DFT results

Task: estimate the r2SCAN with independent particles and HSE06's gap, at long wavelengths result for Na3LiGa4Si8O24 (space group P2, #3).
Answer: long-wavelength birefringence in the independent-particle approximation 0.008 and long-wavelength refractive index (IPA) 1.66

Task: estimate the r2SCAN+rVV10 with independent particles and HSE06's gap, at long wavelengths result for In2AlN3 (space group Cmc21, #36).
Answer: long-wavelength birefringence in the independent-particle approximation 0.008 and long-wavelength refractive index (IPA) 2.35

Q: What does r2SCAN+rVV10 with independent particles and HSE06's gap, at long wavelengths give for KGa3 (space group I-4m2, #119)?
A: The long-wavelength birefringence in the independent-particle approximation is 0.533 and the long-wavelength refractive index (IPA) is 4.93.

Q: What does r2SCAN+U with independent particles and r2SCAN+U's gap, at long wavelengths give for TiV2O4 (space group P-1, #2)?
A: The long-wavelength birefringence in the independent-particle approximation is 1.517 and the long-wavelength refractive index (IPA) is 3.02.

Q: What does r2SCAN+rVV10 with independent particles and HSE06's gap, at long wavelengths give for CuMgInTe3 (space group Cm, #8)?
A: The long-wavelength birefringence in the independent-particle approximation is 0.078 and the long-wavelength refractive index (IPA) is 2.80.

Q: What does r2SCAN+U with independent particles and r2SCAN+U's gap, at long wavelengths give for FeV2O6 (space group C2/c, #15)?
A: The long-wavelength birefringence in the independent-particle approximation is 0.190 and the long-wavelength refractive index (IPA) is 2.34.

Q: What does r2SCAN with independent particles and HSE06's gap, at long wavelengths give for ordered InSe0.5S0.5 (space group P3m1, #156)?
A: The long-wavelength birefringence in the independent-particle approximation is 0.146 and the long-wavelength refractive index (IPA) is 2.65.

Q: What does r2SCAN with independent particles and HSE06's gap, at long wavelengths give for CdAlSbTe (space group R3m)?
A: The long-wavelength birefringence in the independent-particle approximation is 0.065 and the long-wavelength refractive index (IPA) is 2.92.

Q: What does r2SCAN with independent particles and HSE06's gap, at long wavelengths give for MgZn2S3 (space group Cmc21, #36)?
A: The long-wavelength birefringence in the independent-particle approximation is 0.016 and the long-wavelength refractive index (IPA) is 2.17.

Task: estimate the r2SCAN+rVV10 with independent particles and HSE06's gap, at long wavelengths result for CsAs2Te4 (space group P1, #1).
Answer: long-wavelength birefringence in the independent-particle approximation 0.602 and long-wavelength refractive index (IPA) 3.30

Task: estimate the r2SCAN+U with independent particles and r2SCAN+U's gap, at long wavelengths result for CaMoO3 (space group Pnma).
Answer: long-wavelength birefringence in the independent-particle approximation 0.115 and long-wavelength refractive index (IPA) 2.47

Q: What does r2SCAN with independent particles and HSE06's gap, at long wavelengths give for MgZnS2 (space group P-4m2)?
A: The long-wavelength birefringence in the independent-particle approximation is 0.013 and the long-wavelength refractive index (IPA) is 2.12.

Task: estimate the r2SCAN+rVV10 with independent particles and HSE06's gap, at long wavelengths result for Li2BaTe2 (space group I4/mmm, #139).
Answer: long-wavelength birefringence in the independent-particle approximation 0.050 and long-wavelength refractive index (IPA) 2.43

Task: estimate the r2SCAN+rVV10 with independent particles and HSE06's gap, at long wavelengths result for InSbS4 (space group P2/m).
Answer: long-wavelength birefringence in the independent-particle approximation 0.055 and long-wavelength refractive index (IPA) 2.78

Q: What does r2SCAN with independent particles and HSE06's gap, at long wavelengths give for Y3InSe6 (space group Cmc21, #36)?
A: The long-wavelength birefringence in the independent-particle approximation is 0.100 and the long-wavelength refractive index (IPA) is 2.63.